{"compound": "Pb2SSe", "space_group": "P4/mmm", "system": "neutral Se-on-Pb antisite (next to 4 S and 2 Se), 32-atom cell, from the pure elements", "method": "MACE-MPA-0 (machine-learned potential)", "E_f [eV]": 2.45}
{"compound": "ordered LuAl0.5Ga0.5B4", "space_group": "Amm2", "system": "neutral Ga_B (site 2 of 5), 24 atoms per supercell, pure elements as reference", "method": "r2SCAN+SOC", "remark": "doubtful: it includes the strain energy of another functional's geometry", "E_f [eV]": 3.93}
{"compound": "GeSi2", "space_group": "C2/m", "system": "neutral V_Ge, biaxially strained by -3% in the (001) plane ({311} in cubic notation), cell of 36 atoms, germanium-rich conditions", "method": "r²SCAN", "remark": "doubtful: it includes the strain energy of another functional's geometry", "E_f [eV]": 3.05}
{"compound": "auricupride (AuCu3)", "system": "neutral V_Au, 32-atom supercell, Cu-rich conditions", "method": "GGA-PBE", "E_f [eV]": 1.33}